r2SCAN+rVV10 run on P63mc ZnO(11-20)/F-43m GaP(100) stack (remark: this method missed its lab check) finished: conduction offset (film less substrate) = -1.36 eV
r2SCAN+rVV10 with HSE06 band edges run on Ni(111) on CaZrO3(001) (orthorhombic perovskite structure) finished: electron barrier = 2.09 eV